a dangling bond of C3≡Si• type near the SiO<sub>2</sub>/4H-SiC(11-20) interface (0.8 Å into the 4H-SiC from interface 2, total charge +1, reaction: Si-H → bare Si + H in a nearby bond) was studied in HSE06 (remark: one path at one site in one model; this method missed its lab check), where its energy of the transition state relative to the neutral passivated site alone and a hole at the valence edge of 4H-SiC equals 2.24 eV and its energy of the final state relative to the neutral passivated site alone and a hole at the valence edge of 4H-SiC equals 1.89 eV.
a dangling bond of Si3≡C• type near the Al<sub>2</sub>O<sub>3</sub>/4H-SiC(0001) interface (1.0 Å into the 4H-SiC from interface 2, the C face, (000-1), of 4H-SiC against Al2O3, total charge +1, reaction: C-H → bare C + H in a nearby bond) was studied in r²SCAN (remark: one path at one site in one model; the same calculation in HSE06 missed its lab check), where its energy of the transition state relative to the neutral passivated site alone and a hole at the valence edge of 4H-SiC equals 2.97 eV.